monoclinic C10H10N6O [#15] / r²SCAN+rVV10 / occupation n_2p per N atom 3.4 / barycentre of the filled part of the N 2p band referenced to the valence band edge Ev -4.55 eV
orthorhombic AlAu2Ba [#62] / r²SCAN / occupation n_5p per Ba atom 6.0 / band center ε_5p − EF of occupied Ba states -13.88 eV / occupation n_5d per Au atom 9.7 / band center ε_5d − EF of occupied Au states -4.94 eV / occupation n_3p per Al atom 2.6 / band center ε_3p − EF of occupied Al states -3.22 eV
monoclinic PdIrBa6 [#12] / r²SCAN+rVV10 / occupation n_5p per Ba atom 6.0 / band center ε_5p − EF of occupied Ba states -14.16 eV / occupation n_5d per Ir atom 8.9 / band center ε_5d − EF of occupied Ir states -1.95 eV / occupation n_4d per Pd atom 9.7 / band center ε_4d − EF of occupied Pd states -2.86 eV
ZrTi3Zn4 [P4/mmm] / r²SCAN / occupation n_4d per Zr atom 3.7 / band center ε_4d − EF of occupied Zr states -1.84 eV / occupation n_3d per Ti atom 3.2 / band center ε_3d − EF of occupied Ti states -1.38 eV / occupation n_3d per Zn atom 9.9 / band center ε_3d − EF of occupied Zn states -7.33 eV
cubic CdCo3N [#221] / r²SCAN / occupation n_3d per Co atom 7.8 / band center ε_3d − EF of occupied Co states -2.00 eV / occupation n_4d per Cd atom 10 / band center ε_4d − EF of occupied Cd states -9.16 eV / occupation n_2p per N atom 4.3 / band center ε_2p − EF of occupied N states -6.60 eV
triclinic Pb2Ba3TeO9 [#2] / r²SCAN / occupation n_5p per Ba atom 5.9 / barycentre of the filled part of the Ba 5p band referenced to the valence band edge Ev -11.70 eV / occupation n_6s per Pb atom 1.4 / barycentre of the filled part of the Pb 6s band referenced to the valence band edge Ev -6.43 eV / occupation n_6p per Pb atom 0.9 / barycentre of the filled part of the Pb 6p band referenced to the valence band edge Ev -4.22 eV
triclinic C22H30CuN4O14S2 [#2] / r²SCAN+rVV10 / occupation n_2p per C atom 2.7 / barycentre of the filled part of the C 2p band referenced to the valence band edge Ev -5.55 eV / occupation n_2p per O atom 4.9 / barycentre of the filled part of the O 2p band referenced to the valence band edge Ev -4.11 eV / occupation n_3p per S atom 1.5 / barycentre of the filled part of the S 3p band referenced to the valence band edge Ev -7.10 eV
Ti2MoAu [P4/mmm] / r²SCAN / occupation n_3d per Ti atom 2.8 / band center ε_3d − EF of occupied Ti states -1.74 eV / occupation n_4d per Mo atom 5.6 / band center ε_4d − EF of occupied Mo states -1.84 eV / occupation n_5d per Au atom 9.5 / band center ε_5d − EF of occupied Au states -5.47 eV
MgCoRhGe [F-43m] / r²SCAN / occupation n_3d per Co atom 8.0 / band center ε_3d − EF of occupied Co states -1.90 eV / occupation n_4d per Rh atom 8.7 / band center ε_4d − EF of occupied Rh states -2.92 eV / occupation n_4s per Ge atom 1.4 / band center ε_4s − EF of occupied Ge states -9.91 eV
DyRu2Ge2 [I4/mmm] / r²SCAN / occupation n_5d per Dy atom 1.9 / band center ε_5d − EF of occupied Dy states -2.68 eV / occupation n_4d per Ru atom 7.5 / band center ε_4d − EF of occupied Ru states -2.25 eV / occupation n_4s per Ge atom 1.3 / band center ε_4s − EF of occupied Ge states -9.35 eV
Sr2Pt3AgZn4 [P-4m2] / r²SCAN / occupation n_5d per Pt atom 9.5 / band center ε_5d − EF of occupied Pt states -3.09 eV / occupation n_4d per Ag atom 9.9 / band center ε_4d − EF of occupied Ag states -5.35 eV / occupation n_3d per Zn atom 10 / band center ε_3d − EF of occupied Zn states -7.39 eV
tetragonal Pu2N2Te [#139] / r²SCAN / occupation n_5s per Te atom 1.6 / band center ε_5s − EF of occupied Te states -11.01 eV / occupation n_5p per Te atom 4.2 / band center ε_5p − EF of occupied Te states -2.47 eV